Computed values

We ran PBEsol on HSE06 geometries on a pair made of a substitutional Nb impurity at the Hf site and a substitutional Sc impurity at the Hf site (Nb_{Hf}–Sc_{Hf}) in monoclinic HfO2 [P2_1/c] (charge +1, spin 1/2, about C1 symmetry, nucleus: Hf with 7 O at 2.05 to 2.23 Å, 2.23 Å from the atom with the most spin) (remark: the isotropic part lacks core polarization) and found that its isotropic ¹⁷⁷Hf hyperfine coupling a is -11.6 MHz and its axial ¹⁷⁷Hf hyperfine coupling b (A∥ = a + 2b) is -0.29 MHz.